La2ZnGa in P4/mmm | DFT (r2SCAN) | states at the Fermi level per eV per atom of its element (La 5d) 1.19 | states at the Fermi level per eV per atom of its element (La 4f) 0.15 | states at the Fermi level per eV per atom of its element (Zn 3d) 0.018 | states at the Fermi level per eV per atom of its element (Ga 4s) 0.049 | states at the Fermi level per eV per atom of its element (Ga 4p) 0.60
Zr2RhAs in Amm2, No. 38 | DFT (r2SCAN) | field gradient Vzz (Rh) 5.27 ×10²¹ V/m² | field gradient's asymmetry (Rh) 0.56 | field gradient Vzz (As) -4.79 ×10²¹ V/m² | field gradient's asymmetry (As) 0.53 | quadrupole coupling size (As) 36.1 MHz | highest NQR line (As) 18.8 MHz
Zr2Nb4Al3C3 in C2/c, No. 15 | DFT (r2SCAN) | volume 15.3 Å³ per atom
Pd5AuSe8 in F-43m, No. 216 | DFT (r2SCAN) | formation energy -0.28 eV per atom